Calculations on a thin (110)-oriented layer of HgTe (~7 Å thick, outermost Te replaced by Se) with HSE06@PBE yield a calculated lowest direct bandgap of 0.985 eV.